Calculated properties

Calculations on Rb2CaThO4 [P2/m] ((010) in-plane biaxial strain of +3.6%) with PBEsol yield a static dielectric constant ε_0 of 19.2. Calculations on BeHg3S4 [P-43m] with PBEsol (remark: doubtful) yield a static dielectric constant ε_0 of 19.1. With r2SCAN, we obtain for ringwoodite (magnesium orthosilicate) a static dielectric constant ε_0 of 7.5. Measurements on Mg2SiO4 (forsterite, Pnma) find a static permittivity of 6.2 (at 1 MHz). Calculations on barium zincate [Cmcm] ((010) in-plane biaxial strain of +2%) with r2SCAN yield a static dielectric constant ε_0 of 18.8. Calculations on K2HfWO6 [Fm-3m] with PBEsol yield a static dielectric constant ε_0 of 67.1. With r2SCAN, we obtain for Na2La4Ta2S11O [P1] (6 GPa) a static dielectric constant ε_0 of 23.3. With PBEsol, we obtain for Sr4Ti3O10 [I4/mmm] a static dielectric constant ε_0 of 307.4. As measured, it has a static permittivity of 76 (ceramic, microwave frequency). Calculations on Sn2PbS2I2 [C2/m] with PBEsol (remark: doubtful) yield a static dielectric constant ε_0 of 44.7. With r2SCAN, we obtain for Na2CdSnSe4 [I-4] a static dielectric constant ε_0 of 7.9. With PBEsol, we obtain for Li3Au3HF5 [Cm] (remark: doubtful) a static dielectric constant ε_0 of 12.7. Calculations on CaMgW2O8 [I-4] with PBEsol yield a static dielectric constant ε_0 of 18.8. Calculations on Ge2N2O [Cmc21] (+3% uniaxial strain along [010], other dimensions held) with PBEsol yield a static dielectric constant ε_0 of 7.7. With PBEsol, we obtain for RbHS [Cmcm] (at 3 GPa, started as Cmcm) a static dielectric constant ε_0 of 6.2. With PBEsol, we obtain for Ca2ZrPbO6 [R3] a static dielectric constant ε_0 of 18.9. With r2SCAN, we obtain for Y3Se2SF3 [R32] a static dielectric constant ε_0 of 18.0. With PBEsol, we obtain for CaBiS2Br [C2/m] ((010) in-plane biaxial strain of +1%) a static dielectric constant ε_0 of 20.4.